First-principles data

We ran B3LYP-D4/C-PCM on the transition state in the aqueous oxidation of the Ge-Ge bond of GeH(SiH3)2-GeH3 (a cluster model of SiGe) by peracetic acid (3 further explicit waters, etchant at 1 mol/L, one-step oxidation; at this point: 2 Ge-O bonds form, Ge-Ge breaks and O-O breaks) and found that its r(Ge–Ge_leaving) is 2.594 Å, its magnitude of the imaginary frequency ν‡ is 526 cm-1, its germanium–oxygen separation along the forming bond is 2.577 Å and its angle between the incoming and leaving groups at the reaction center is 54 degrees.
When the transition state in the aqueous oxidation of the Ge-Ge bond of GeH(GeH3)2-GeH3 (a cluster model of germanium) by H2O2 (3 further explicit waters, etchant at 1 mol/L, one-step oxidation; at this point: 2 Ge-O bonds form, Ge-Ge breaks, O-O breaks and 4 H transfers) is calculated with B3LYP-D4/C-PCM, the r(Ge–Ge_leaving) is 2.630 Å, the magnitude of the imaginary frequency ν‡ is 533 cm-1, the germanium–oxygen separation along the forming bond is 2.378 Å and the angle between the incoming and leaving groups at the reaction center is 55 degrees.
We ran B3LYP-D4/C-PCM on the first transition state in the aqueous cleavage of the Ge-Ge bond of GeF3-GeH3 (a cluster model of germanium) by HF (3 further explicit waters, etchant at 1 mol/L, associative path; at this point: Ge-F forms and H transfer) and found that its r(Ge–Ge_leaving) is 2.449 Å, its magnitude of the imaginary frequency ν‡ is 125 cm-1, its germanium–fluorine separation along the forming bond is 2.395 Å and its angle between the incoming and leaving groups at the reaction center is 80 degrees.
We ran B3LYP-D4/C-PCM on the second transition state in the aqueous oxidation of the Ge-Ge bond of Ge(GeH3)F2-GeH3 (a cluster model of germanium) by H2O2 (3 further explicit waters, etchant at 1 mol/L, multistep oxidation; at this point: Ge-O forms, Ge-Ge breaks and O-O breaks) and found that its r(Ge–Ge_leaving) is 2.548 Å and its magnitude of the imaginary frequency ν‡ is 498 cm-1.
We ran B3LYP-D4/C-PCM on GeHF₂-GeH₃ dissolved in water (prior to attack on the bond marked by the dash) and found that its r(Ge–Ge_leaving) is 2.443 Å.
We ran B3LYP-D4/C-PCM on the second transition state in the aqueous oxidation of the Ge-Ge bond of Ge(GeH3)2F-GeH3 (a cluster model of germanium) by HO2⁻ (3 further explicit waters, etchant at 1 mol/L, multistep oxidation; at this point: Ge-O forms, Ge-Ge breaks and O-O breaks) and found that its r(Ge–Ge_leaving) is 2.622 Å and its magnitude of the imaginary frequency ν‡ is 481 cm-1.
We ran B3LYP-D4/C-PCM on the first transition state in the aqueous cleavage of the Ge-Ge bond of Ge(GeH3)(OH)2-GeH3 (a cluster model of germanium) by HF (3 further explicit waters, etchant at 1 mol/L, associative path; at this point: Ge-F forms and 2 H transfers) and found that its r(Ge–Ge_leaving) is 2.438 Å, its magnitude of the imaginary frequency ν‡ is 576 cm-1, its germanium–fluorine separation along the forming bond is 2.579 Å and its angle between the incoming and leaving groups at the reaction center is 76 degrees.
When the first transition state in the aqueous cleavage of the Ge-Ge bond of Ge(OH)3-GeH3 (a cluster model of germanium) by OH⁻ (3 further explicit waters, etchant at 1 mol/L, associative path; at this point: Ge-O forms) is calculated with B3LYP-D4/C-PCM, the r(Ge–Ge_leaving) is 2.430 Å, the magnitude of the imaginary frequency ν‡ is 93 cm-1, the germanium–oxygen separation along the forming bond is 2.559 Å and the angle between the incoming and leaving groups at the reaction center is 80 degrees.
We ran B3LYP-D4/C-PCM on the second intermediate in the aqueous oxidation of the Ge-Ge bond of GeF3-GeH3 (a cluster model of germanium) by H2O2 (3 further explicit waters, etchant at 1 mol/L, multistep oxidation; at this point: with the bond broken and nothing in its place) and found that its r(Ge–Ge_leaving) is 5.210 Å.
When the intermediate in the aqueous cleavage of the Ge-Ge bond of Ge(GeH3)(OH)2-GeH3 (a cluster model of germanium) by water (helped by HF) (3 further explicit waters, etchant at 1 mol/L, direct path with no adduct; at this point: with the bond broken and a new group on the center) is calculated with B3LYP-D4/C-PCM, the r(Ge–Ge_leaving) is 4.183 Å.
When the third transition state in the aqueous cleavage of the Ge-Ge bond of Ge(OGeH3)3-GeH3 (a cluster model of germanium under its native oxide) by OH⁻ (3 further explicit waters, etchant at 1 mol/L, associative path; at this point: H transfer) is calculated with B3LYP-D4/C-PCM, the r(Ge–Ge_leaving) is 4.068 Å and the magnitude of the imaginary frequency ν‡ is 1411 cm-1.
We ran B3LYP-D4/C-PCM on the first transition state in the aqueous cleavage of the Ge-Ge bond of Ge(GeH3)(OH)2-GeH3 (a cluster model of germanium) by two HF (3 further explicit waters, etchant at 1 mol/L, its parts already together, associative path; at this point: Ge-F forms and 2 H transfers) and found that its r(Ge–Ge_leaving) is 2.441 Å, its magnitude of the imaginary frequency ν‡ is 384 cm-1, its germanium–fluorine separation along the forming bond is 2.186 Å and its angle between the incoming and leaving groups at the reaction center is 84 degrees.